DFT results

PBEsol predicts that intermetallic Ti2VAu [P4/mmm, tetragonal] has an average DOS within approximately ±0.2 eV of the Fermi level of 1.071 states/eV per atom, a mean Fermi speed of 3.035 10⁵ m/s, a G_Hill of 51.49 GPa, a Young's modulus (Voigt–Reuss–Hill average) of 139.3 GPa, an energy relative to the P42/mmc phase of 38.94 meV atom⁻¹ and a Voigt-Reuss-Hill Poisson ratio ν_VRH of 0.353.